1. clean silver (111) surface, reaction Ti(NMe2)4 → Ti(NMe2)3* + NMe2* (dissociative adsorption), 1.15 nm² cell: r2SCAN+rVV10 R(Ti-N) in the transition-state geometry, bond broken 3.11 angstrom, lower bound on ν‡ (imaginary mode, absolute value) 46 cm⁻¹